Simulation summary

* N(CH₃)₂(ads) → CH₃NCH₂(ads) + H(ads) on Al₃Sc(111) with mixed Al/Sc termination: RPBE//rev-vdW-DF2 activation energy from the adsorbed reactant 0.92 eV